Formula	Symmetry	Method	Density of states at the Fermi energy [per eV per atom]
Ca2NiZn2	Ibam, no. 72	DFT-r2SCAN	0.40
Sc3TaMn8	P1, no. 1	DFT-r2SCAN	0.76
Sr2Al2Ge3	C2/m	DFT-r2SCAN	0.33
Y6CuAu5	Cmmm, no. 65	DFT-r2SCAN	0.57
Au3GaSi	Cmcm, no. 63	DFT-r2SCAN	0.38
Sc3ZrC2S2	P3m1	DFT-r2SCAN	0.27
MgPd6Au5	Immm	DFT-r2SCAN	0.45
RuPdZnSn	Pmmm	DFT-r2SCAN	0.38